Task: estimate the PET-MAD-S 1.6 (machine-learned potential) result for Sr<sub>2</sub>In<sub>2</sub>AlPb in P3m1 (+2.4% uniaxial strain along [1-100]) (remark: doubtful: it relaxed to a cell whose proportions differ from the given one's by over 8%).
Answer: strain energy per atom 2.034 meV per atom and axial stress under uniaxial loading (tensile positive) 0.588 GPa

Q: What does GGA-PBE give for MnFePt in Cm?
A: The volumetric mass density is 12.74 g/cc, the average nearest-neighbor distance ⟨d<sub>NN</sub>⟩ is 2.534 Å, the a-axis length is 4.677 Å, the lattice constant b is 2.684 Å, the c is 6.353 Å and the conventional unit cell angle β is 91.35 degrees.

Task: estimate the PET-MAD-S 1.6 (machine-learned potential) result for MoNb<sub>4</sub>N<sub>5</sub> in Immm.
Answer: E<sub>form</sub> -0.96 eV/atom

Q: What does r²SCAN give for Ga<sub>3</sub>Al<sub>2</sub>Sb<sub>5</sub> in Imm2?
A: The calculated energy band gap is 0.82 eV.
Experimentally, Al0.4Ga0.6Sb (alloy, F-43m) has a band gap of 1.16 eV (300 K, cast ingot, p-type 8.6e17 to 2.8e18 cm-3, optical).